At the r2SCAN level, Cu4NiS4 (I-42m) shows a shortest Ni–S distance of 2.26 Å and a shortest Cu–S distance of 2.28 Å.